First-principles data

Formula & System & Functional & Remark & P.E. w.r.t. the resting slab and a non-interacting projectile [eV] \\
\hline
(2×1)-reconstructed silicon (100) surface with one bromine atom bonded to each dimer atom & one impact of a neutral 25 eV Ar atom, incident along the normal, on a line that passes 0.93 Å from Br 2.1 Å above the top and 0.70 Å from Si at the top, slab at 0 K, at the moment of the greatest force on the projectile & DFT (r2SCAN) & not checked against measurements; one trajectory, not a mean & 13.16 \\